First-principles data

Crystal, Symmetry, Method, Result
C6H2Ag2N2O4, P43, r2SCAN+rVV10, minimum carbon–hydrogen bond distance d_min 1.08 Å; minimum carbon–oxygen bond distance d_min 1.24 Å; minimum carbon–nitrogen bond distance d_min 1.33 Å; minimum silver–nitrogen bond distance d_min 2.21 Å; minimum silver–oxygen bond distance d_min 2.28 Å
CaBi2TiO6, R3, r2SCAN, minimum titanium–oxygen bond distance d_min 1.89 Å; minimum bismuth–oxygen bond distance d_min 2.20 Å; minimum calcium–oxygen bond distance d_min 2.24 Å
CmCO, C2/m, r2SCAN, nearest-neighbour C–C distance 1.25 Å; minimum Cm–O interatomic distance 2.32 Å
Rb2NpW3O12, R-3m, r2SCAN+U, minimum tungsten–oxygen bond distance d_min 1.89 Å; minimum neptunium–oxygen bond distance d_min 2.23 Å; minimum rubidium–oxygen bond distance d_min 3.13 Å
Y2Br2F, C2/m, r2SCAN+rVV10, minimum yttrium–fluorine bond distance d_min 2.25 Å; minimum yttrium–bromine bond distance d_min 2.91 Å
CoZn2Si, P63/mmc, r2SCAN, minimum cobalt–silicon bond distance d_min 2.23 Å; nearest-neighbour Zn–Zn distance 2.54 Å
Sc2PtGa, P4/mmm, r2SCAN, minimum scandium–platinum bond distance d_min 2.84 Å; minimum scandium–gallium bond distance d_min 2.90 Å
La3YMg, C2/m, r2SCAN, minimum yttrium–magnesium bond distance d_min 3.32 Å; minimum lanthanum–magnesium bond distance d_min 3.40 Å; nearest-neighbour La–La distance 3.52 Å
CaLa2Au6, P6/mmm, r2SCAN, nearest-neighbour Au–Au distance 2.72 Å; minimum calcium–gold bond distance d_min 3.29 Å; minimum lanthanum–gold bond distance d_min 3.30 Å
Sr2SnBi2, P4/mbm, r2SCAN+rVV10, nearest-neighbour Bi–Bi distance 3.14 Å; minimum tin–bismuth bond distance d_min 3.31 Å; minimum strontium–bismuth bond distance d_min 3.34 Å
NiPd3, Cmcm, r2SCAN, minimum nickel–palladium bond distance d_min 2.62 Å; nearest-neighbour Pd–Pd distance 2.67 Å
SrAu2Zn9, I41/amd, r2SCAN, nearest-neighbour Zn–Zn distance 2.62 Å; minimum gold–zinc bond distance d_min 2.63 Å; minimum strontium–zinc bond distance d_min 3.35 Å